DFT results

* cubic InSnCu4 (F-43m): HSE06 ΔHf 0.0 eV/atom
* NbTe2 (P63/mmc): r²SCAN+D3(BJ) ΔHf -0.5 eV/atom
* triclinic Zn4SnGe3N8 (P1): r²SCAN ΔHf -0.3 eV/atom
* monoclinic NbTa2W3 (P2/m): PBEsol ΔHf -0.1 eV/atom
* cubic RhLiCu4 (F-43m): PBEsol ΔHf 0.1 eV/atom
* trigonal diruthenium trisilicide (Ru2Si3) (P-3m1): LDA ΔHf -0.4 eV/atom
* hexagonal La2Ni3Ge (P-6m2): r²SCAN ΔHf -0.5 eV/atom
* orthorhombic V6MoRh (Cmmm): LDA ΔHf -0.2 eV/atom